First-principles data

[r²SCAN] monoclinic CaIrO₄ (#14): volume per atom = 11.8 Å³/atom
[PBEsol] orthorhombic GaAl₄PSb₄ (#44): volume per atom = 27.1 Å³/atom
[PBEsol] tetragonal Zr₄CuNi (#97): volume per atom = 18.0 Å³/atom
[PET-MAD-S 1.6 (machine-learned potential)] triclinic SrPS₄ (#2): volume per atom = 25.4 Å³/atom
[PBEsol] rhombohedral CoPt₃Al₄ (#146): volume per atom = 13.8 Å³/atom
[r2SCAN+rVV10] tetragonal SrLaCo₂O₅ (#123): volume per atom = 12.5 Å³/atom
[r²SCAN] rhombohedral InBiO₂ (#166): volume per atom = 16.8 Å³/atom
[PET-OMAD-S (machine-learned potential)] rhombohedral Ti₂Au₂C (#166): volume per atom = 14.3 Å³/atom
[SOGGA] NaAgGa2Se4 (I-4): volume per atom = 25.1 Å³/atom
[r²SCAN] Hg3STe2 (Cm): volume per atom = 32.2 Å³/atom
[r2SCAN+D3(BJ)-ATM] tetragonal Nb₂Te (#129): volume per atom = 21.6 Å³/atom
[PET-OMat-S (machine-learned potential)] Fe2Pt2PdMn3 (C2/m): volume per atom = 13.9 Å³/atom